Calculated properties

CrV12 in R-3m, no. 166 was studied in DFT (r2SCAN), where its formation energy from the elements equals 0.09 eV/atom.

Ni8La3Sr in R3m, no. 160 was studied in DFT (r2SCAN), where its color coordinate L* equals 78, its CIE a* equals 1, its CIELAB b* equals -3 and its CIELAB chroma equals 3.

CsK2BS3 in Pmmn was studied in r2SCAN+rVV10, where its principal component of the electric field gradient at the cesium site equals -9.69 ×10²¹ V/m², its EFG asymmetry (Cs) equals 0.24, its absolute value of the nuclear quadrupole coupling constant of cesium equals 0.803 MHz, its max. NQR freq. (Cs) equals 0.171 MHz, its principal component of the electric field gradient at the potassium site equals 1.98 ×10²¹ V/m² and its EFG asymmetry (K) equals 0.30.

Within r2SCAN+rVV10, Mo2TiTe6 in C2/m, no. 12 is found to have an Im ε_inter at ħω = 0.5 eV of 20, an Im ε_inter at ħω = 0.75 eV of 14, an Im ε_inter at ħω = 1 eV of 11, an Im ε_inter at ħω = 1.25 eV of 11, an Im ε_inter at ħω = 1.5 eV of 11 and an Im ε_inter at ħω = 2 eV of 9.9.

Within hybrid DFT (HSE06), Sr2Sb2O2Te3 in C2/m is found to have a theoretical direct band gap of 0.96 eV, a theoretical band gap including spin-orbit coupling of 0.50 eV and a theoretical min. direct gap (incl. SOC) of 0.78 eV.

ScLa2Te2S2 in I4/mmm, no. 139 was studied in r2SCAN+rVV10, where its density of states at the Fermi energy including spin-orbit interaction equals 0.56 per eV per atom.

Within DFT (r2SCAN), Cu2PrLaO2S2 in P4mm, no. 99 (remark: 4f levels left out) is found to have an E_hull of 3 meV per atom and a ρ of 6.23 g/cm^3.

Within r2SCAN+U, NiMgLa2O6 in C2/m, no. 12 is found to have a cell volume per atom of 11.4 Å3/atom.